Calculated properties

r2SCAN meta-GGA predicts that Sr2Ge3Si [Fmmm] has a unscreened plasma energy of free electrons of 3.95 eV, a least unscreened plasma energy over polarisations of 2.71 eV, a lowest plasmon of 12.78 eV, a plasmonic quality −ε1/ε2 at 633 nm of 0.35, a sunlight absorbed by an opaque piece of 46 % and a daylight through a 10 nm film of 40 %.